Calculated properties

[HSE06] La_Si defect near the polar-face SiO2/4H-SiC interface, 0.9 Å from the SiO2/4H-SiC(000-1) interface (C face, interface 2), on the SiC side, site bonded to 4 C (remark: one site in one model; includes a wider rearrangement of the stack): +1/0 trap level above the valence band edge of 4H-SiC = 0.81 eV, EC − E(+1/0) for 4H-SiC = 2.33 eV, Fermi level above the amorphous SiO2 VBM at which charge states +1 and 0 have equal formation energy = 3.16 eV, E_CBM(a-SiO2) − ε(+1/0) = 4.31 eV, 0/-1 trap level above the valence band edge of 4H-SiC = 1.84 eV, EC − E(0/-1) for 4H-SiC = 1.29 eV